| crystal | symmetry | case | theory | remark | result | experiment |
|---|---|---|---|---|---|---|
| Pd2AgSn4 | R-3m | (10-11) surface, 11.2 Å film | r2SCAN+D3(BJ) | - | electronic DOS in a window of about ±0.2 eV centered on the Fermi energy 0.320 states/eV per atom | - |
| Sr2Pd4Zn5 | Fmmm | Cd_{Zn} defect (site 3 of 3), on 1 of 15 sublattice sites | r²SCAN | - | energy of substitution 0.4 eV | - |
| B2 PdIn | - | Sc_{In} defect, on 1 of 16 sublattice sites | BEEF-vdW | - | energy of substitution -1.3 eV | - |
| FrCs2NbO4 | I-42m | - | DD-RSH-CAM | - | theoretical bandgap 6.7 eV | - |
| Y6PdBi2 | P-62m | - | PBEsol | - | lowest optical-branch frequency at the BZ center (negative for an imaginary mode) 55.02 1/cm | - |
| RhPt2Ni2Al5 | P4/mmm | - | r²SCAN | - | volume per atom 13 A^3/atom | - |
| Zr2TiN | P63/mmc | (11-20) surface, 7.9 Å film | HISS | - | work function 3.0 eV | - |
| ZrRu2Sn | Fm-3m | Al_{Sn} defect, on 1 of 8 sublattice sites | OFR2 | doubtful: it includes the strain energy of another functional's geometry | energy of substitution -0.5 eV | - |
| UBi2O6 | P-3m1 | - | HISS | - | theoretical Eg (direct) 4.042 eV | - |
| HfTi2VSi8 | P1 | neutral vanadium-on-silicon antisite defect (next to 2 Hf, 2 Si and 4 Ti), 36-atom supercell | HISS | - | electronic DOS in a window of about ±0.4 eV centered on the Fermi energy 0.231 states/eV per atom | - |
| Cs2CrHg2Br4 | I4/mmm | Al substituting for Hg, 1 in 8 | r²SCAN | - | unit cell dimension a 8.268 angstrom; c 9.121 angstrom; mean distance between the dopant and its 2 nearest neighbours 2.688 angstrom; lattice volume change on a per-atom basis -0.869 % | - |
| Ta11Ru | C2/m | O_{i}[0] defect, 24-atom supercell, Ta-rich conditions | r²SCAN | - | defect formation energy -3.9 eV | - |
| TaPd2 | Immm | Ni_{Pd} defect, on 1 of 18 sublattice sites | optPBE-vdW | - | electronic DOS in a window of about ±0.4 eV centered on the Fermi energy 0.595 states/eV per atom | - |
| LaAl2Si2 | I4/mmm | - | LDA | - | electronic DOS in a window of about ±0.4 eV centered on the Fermi energy 0.527 states/eV per atom | - |
| HfRhCuZn | F-43m | (110) surface, 8.7 Å film | SOGGA | doubtful: it includes the strain energy of another functional's geometry | surface energy γ 1.9 J/m2 | - |
| Nb8Co(100) surface | I4/mmm | d_slab = 4.8 Å | r²SCAN | - | theoretical bandgap 0.0 eV | - |
| MnFe2Ni3(101) surface | P4/mmm | d_slab = 9.5 Å | PBEsol | - | average nearest-neighbor distance 2.407 angstrom; extent of the slab's atomic coordinates along the surface normal 8.626 angstrom; shortest interatomic distance 2.281 angstrom | - |
| LiVSi2O6(110) surface | C2/c | d_slab = 12.5 Å | rVV10 | - | electron affinity 4.4 eV | - |
| cabriite (Pd2CuSn) | - | - | HSE06 | - | electronic DOS in a window of about ±0.4 eV centered on the Fermi energy 0.370 states/eV per atom | - |
| Cs2K2CdP2 | R-3m | Cs_{K}[0] defect, 49-atom supercell, referenced to the pure elements | LDA | doubtful: it includes the strain energy of another functional's geometry | defect formation energy -0.2 eV | - |
| chalcopyrite silver gallium telluride | - | Lu_{Ag} defect, on 1 of 8 sublattice sites | HSE06 | - | theoretical largest gap near EF 1.002 eV; theoretical energy gap between occupied and unoccupied states 0.000 eV | undoped AgGaTe2 (chalcopyrite, I-42d): band gap = 1.32 eV (300 K) |
| Sr6NbO8 | I4/mmm | N substituting for O (6-fold site), 1 in 16 | optPBE-vdW | - | energy of substitution 3.4 eV | - |
| BaPdSbO6 | P312 | Va_{O}[0] defect, 27-atom supercell, referenced to the pure elements | r2SCAN+rVV10 | - | defect formation energy 0.7 eV | - |
| CsAlSe2 | Ama2 | - | PET-MAD-S 1.6+D3(BJ) (machine-learned potential) | - | bulk modulus B0 15 GPa | - |